Calculated properties

[GGA-PBEsol] GeMoO4 (C2/m, no. 12): energy of formation = -1.85 eV per atom